Simulation summary

When the (111) surface of WRh3 [Pm-3m] (11.0 Å film) is calculated with r2SCAN, the surface energy per unit area is 2.39 J m⁻².
We ran PET-OMat-S (machine-learned potential) on the (11$\bar{2}$0) face of rhombohedral Sc$_2$ZrN$_2$ [R$\bar{3}$m] (d$_{slab}$ = 8.0 Å) and found that its surface energy per unit area is 1.68 J m⁻².
We ran PBEsol on the (110) face of orthorhombic PdZn$_5$ [Amm2] (d$_{slab}$ = 5.8 Å) and found that its surface energy per unit area is 1.29 J m⁻².
When the (010) face of monoclinic BaN$_3$Cl [P2$_1$/m] (d$_{slab}$ = 8.9 Å) is calculated with HSE06, the surface energy per unit area is 0.28 J m⁻².
When the (110) face of tetragonal AgCu [P4/mmm] (d$_{slab}$ = 6.1 Å) is calculated with vdW-DF-C09 (remark: doubtful: it includes the strain energy of another functional's geometry), the surface energy per unit area is 1.73 J m⁻².
We ran SG4 on the (001) face of tetragonal TiGaAl [I4$_1$/amd] (d$_{slab}$ = 12.0 Å) and found that its surface energy per unit area is 1.87 J m⁻².
When the (11$\bar{2}$0) face of rhombohedral NaLi$_4$NBr$_2$ [R$\bar{3}$m] (d$_{slab}$ = 3.8 Å) is calculated with HSE12s (remark: doubtful: it includes the strain energy of another functional's geometry), the surface energy per unit area is 0.23 J m⁻².
We ran PBEsol on the (001) surface of EuNiSi2 [Cmcm] (6.0 Å film) (remark: not the ground state) and found that its surface energy per unit area is 1.52 J m⁻².
When the (10$\bar{1}$0) face of hexagonal Sc$_6$RuGe$_2$ [P$\bar{6}$2m] (d$_{slab}$ = 6.2 Å) is calculated with N12 (remark: doubtful: it includes the strain energy of another functional's geometry), the surface energy per unit area is 1.40 J m⁻².
When the (100) face of orthorhombic V$_5$Mo [Cmmm] (d$_{slab}$ = 4.2 Å) is calculated with PET-MAD-S 1.6 (machine-learned potential), the surface energy per unit area is 2.78 J m⁻².
When the (001) face of monoclinic VPd$_2$NiGe$_2$ [P2$_1$/m] (d$_{slab}$ = 7.2 Å) is calculated with PBEsol, the surface energy per unit area is 1.97 J m⁻².
We ran r2SCAN+SOC on the (001) surface of TiNb2Si6 [C222] (6.6 Å film) and found that its surface energy per unit area is 2.35 J m⁻².
When the (100) surface of LaHf2Ir2 [I4/mmm] (4.5 Å film) is calculated with HSE06 (remark: doubtful: it includes the strain energy of another functional's geometry), the surface energy per unit area is 1.57 J m⁻².
When the (010) face of monoclinic La$_2$WMoC$_3$ [Cm] (d$_{slab}$ = 8.5 Å) is calculated with PBEsol, the surface energy per unit area is 1.80 J m⁻².
When the (0001) face of hexagonal Mo$_3$InS$_3$ [P6$_3$/m] (d$_{slab}$ = 6.6 Å) is calculated with PET-MAD-S 1.6 (machine-learned potential), the surface energy per unit area is 1.14 J m⁻².
When the (111) face of cubic NbW [Fd$\bar{3}$m] (d$_{slab}$ = 11.1 Å) is calculated with PBEsol, the surface energy per unit area is 3.23 J m⁻².
We ran MEAM (force field) on the (001) face of tetragonal Fe$_2$Pt [I4$_1$/amd] (d$_{slab}$ = 16.9 Å) and found that its surface energy per unit area is 2.81 J m⁻².
When the (100) face of tetragonal CeNi$_2$Ge$_2$ [I4/mmm] (d$_{slab}$ = 6.1 Å) is calculated with PET-OMat-S (machine-learned potential), the surface energy per unit area is 1.31 J m⁻².
When the (010) face of monoclinic Ag$_2$Cr$_2$SiS$_6$ [C2/m] (d$_{slab}$ = 15.4 Å) is calculated with r2SCAN+rVV10 (remark: not the ground state; doubtful: it includes the strain energy of another functional's geometry), the surface energy per unit area is 0.90 J m⁻².
When the (110) surface of RbAlO2 [I-42d] (15.8 Å film) is calculated with SevenNet-l3i5 (machine-learned potential), the surface energy per unit area is 1.09 J m⁻².
We ran r2SCAN on the (101) face of tetragonal Hf$_2$Ge [I4/mcm] (d$_{slab}$ = 4.1 Å) and found that its surface energy per unit area is 2.09 J m⁻².
When the (110) surface of RhPtCu4 [P4/mmm] (7.7 Å film) is calculated with PET-OMat-S (machine-learned potential), the surface energy per unit area is 1.78 J m⁻².
When the (001) face of orthorhombic LuSn$_2$ [Cmcm] (d$_{slab}$ = 6.4 Å) is calculated with HSE12 (remark: doubtful: it includes the strain energy of another functional's geometry), the surface energy per unit area is 1.06 J m⁻².
We ran HISS on the (100) face of tetragonal EuGa$_4$ [I4/mmm] (d$_{slab}$ = 6.5 Å) (remark: doubtful: it includes the strain energy of another functional's geometry) and found that its surface energy per unit area is 0.81 J m⁻².